DFT results

Task: estimate the rev-vdW-DF2//r²SCAN+rVV10 result for Mo(CO)6 adsorbed on amorphous HfO2 with 6.7 F per nm² (1.19 nm² cell) (remark: not checked against measurements; includes a rearrangement of the surface; one patch of a glass that a learned potential made; the slab has a lower form).
Answer: molecular E_ads, negative for exothermic adsorption -0.70 eV